DFT results

Task: estimate the r²SCAN result for Sr2LaZnTe2 (P-3m1).
Answer: shear elastic modulus 19 GPa and Young's modulus 47 GPa

Task: estimate the r²SCAN result for CuBe3AlO5 (P63mc).
Answer: shear elastic modulus 126 GPa and Young's modulus 315 GPa

Task: estimate the r²SCAN result for SrGeO$_{3}$ (strontium germanate) (P$\bar{1}$, no. 2).
Answer: shear elastic modulus 27 GPa and Young's modulus 71 GPa

Task: estimate the r²SCAN result for FeGa intermetallic (P4/mmm, no. 123).
Answer: shear elastic modulus 75 GPa and Young's modulus 191 GPa